Calculated properties

Compound & System & Method & Remark & Result \\
\hline
MoOCl$_4$ adsorption complex on clean Ru(0001) & coverage 0.99 per nm², reacted: split into MoOCl (on Ru) and 3 × Cl (on Ru), 3 Mo-Cl bonds opened & vdW-DF2 & - & min. d(Mo–Ru), adsorbate Mo to surface Ru 2.37 Å \\
MoF6 adsorbed on bare RuAl(110) & coverage 1.00 per nm², intact & r2SCAN+rVV10 & partly dissociated, with a bond stretched by over 18%; at best metastable, as a reacted form is lower in r2SCAN+rVV10 & min. d(Mo–Ru), adsorbate Mo to surface Ru 2.29 Å; min. d(F–Ru), adsorbate F to surface Ru 2.25 Å; min. d(F–Al), adsorbate F to surface Al 1.81 Å; maximum change in Mo–F bond length upon adsorption 0.426 Å \\